Computed values

With r²SCAN, we obtain for the triclinic Ta3IrIn3Bi8AsO28(01-1) surface (P1) (remark: may be polar) a surface formation energy of 0.8 J m⁻².

Calculations on the cubic RuCa2H6(331) surface (Fm-3m) with r²SCAN+rVV10 yield a surface formation energy of 0.9 J m⁻².

With r²SCAN, we obtain for the tetragonal BeAg2SiS4(211) surface (I-4) a surface formation energy of 0.5 J m⁻².

Calculations on the tetragonal Be4CaBaN4(001) surface (P4/nbm) with r²SCAN (remark: may be polar) yield a surface formation energy of 1.8 J m⁻².

With r²SCAN, we obtain for the trigonal W2HfBaK2O9(01-11) surface (P3m1) (same facet, different termination) a surface formation energy of 1.1 J m⁻².

With r²SCAN+rVV10, we obtain for the tetragonal SnHg2Ag2NbZr14(101) surface (P42/m) a surface formation energy of 2.1 J m⁻².

Calculations on the hexagonal CoFe3Sc2(0001) surface (P63/mmc) with r²SCAN yield a surface formation energy of 2.2 J m⁻².

With r²SCAN+rVV10, we obtain for the (105) surface of LaBiO2Te (I4mm) a surface formation energy of 0.8 J m⁻².

Calculations on the triclinic Ti8Ge15RuO48(100) surface (P1) with r²SCAN (remark: may be polar) yield a surface formation energy of 0.6 J m⁻².

With r²SCAN+rVV10, we obtain for the tetragonal In2CuAsTe2(001) surface (I-4m2) (remark: may be polar) a surface formation energy of 1.0 J m⁻².

Calculations on the monoclinic Ir8Sc7K15O30(001) surface (Cm) with r²SCAN (remark: perhaps lowered by a distortion) yield a surface formation energy of 1.2 J m⁻².

With r²SCAN+rVV10, we obtain for the triclinic Os2SbP7(100) surface (P1) a surface formation energy of 1.0 J m⁻².

With r²SCAN, we obtain for the orthorhombic Zn3AuCu2(010) surface (Immm) a surface formation energy of 1.2 J m⁻².

Calculations on the tetragonal Fe3Te4(001) surface (I-42m) with r²SCAN yield a surface formation energy of 0.1 J m⁻².

With r²SCAN, we obtain for the (110) surface of VRu3Ir2 (Cmcm) a surface formation energy of 3.0 J m⁻².

Calculations on the (0001) surface of RbNbTe2 (P63/mmc) with r²SCAN+rVV10 (remark: may be polar) yield a surface formation energy of 0.9 J m⁻².